DFT results

With PET-MAD-S 1.6 (machine-learned potential), we obtain for YRhBi$_{2}$(100) surface in #129 (6.8 Å film) a surface energy per unit area of 0.73 J m-2. With DFT-LDA, we obtain for Ni$_{2}$Cu$_{7}$ in #162 (remark: doubtful: it includes the strain energy of another functional's geometry) a formation energy of 0.02 eV atom⁻¹. With r²SCAN+rVV10, we obtain for Co substituting for Al in PdAl in P213 (1 in 16) an average DOS within approximately ±0.4 eV of the Fermi level of 0.310 states/eV per atom, a spin polarization P close to the Fermi level of -0.88 %, a net magnetic moment of the simulation cell (spin only) of 2.317 μ_B and a maximum spin magnetic moment on a single atom of 2.230 μ_B. With r2SCAN meta-GGA, we obtain for substitutional Pb on the Bi site (PbBi) in rhombohedral RbLi2BiCl6 in R-3, #148 (1 in every 4 substituted) a substitution energy E$_{sub}$ of 0.85 eV. Calculations on a neutral Pd vacancy (site 2 of 2) in Sc5Pd4Zn in P4/mmm (40-atom cell, from the pure elements) with SOGGA (remark: doubtful: it includes the strain energy of another functional's geometry) yield a ΔE$_{f}$ of 2.43 eV. Calculations on the (010) surface of HfZr2N in Immm (8.8 Å film) with PET-OMAD-S (machine-learned potential) yield a surface energy per unit area of 1.58 J m-2. Calculations on HfTi3Bi2P2 in P3m1 with GGA-PBEsol yield a minimum optical phonon frequency ω$_{min}$ at the Γ point (imaginary modes negative) of 70.89 cm⁻¹. Calculations on IrPt$_{4}$Pd$_{3}$(100) surface in #139 (9.7 Å film) with r2SCAN meta-GGA yield a nearest-neighbor distance averaged over all atoms of 2.704 Å, a height difference between the highest and lowest nuclei in the film of 7.892 Å and a shortest interatomic distance d$_{min}$ of 2.661 Å.